When the P_O defect in monoclinic HfO2 (O site with Hf coordination number 4 and average bond distance 2.20 Å, supercell moment 0 μB for charge +3, 1 μB for charge +2, metastable atomic arrangement for charge +2) is calculated with HISS (remark: it has rearranged away from the named sites; one charge is never the lowest (negative U); such values missed their lab check), the relaxation energy in charge state +3, from the equilibrium geometry of charge state +2 is 1.27 eV, the electron–phonon coupling strength (Huang–Rhys factor) in charge state +3, from the geometry of charge state +2 is 42, the 1D effective phonon energy ħΩ, charge +3, +3/+2 CCD is 26 meV, the relaxation energy in charge state +2, from the equilibrium geometry of charge state +3 is 1.12 eV, the electron–phonon coupling strength (Huang–Rhys factor) in charge state +2, from the geometry of charge state +3 is 35 and the 1D effective phonon energy ħΩ, charge +2, +3/+2 CCD is 27 meV.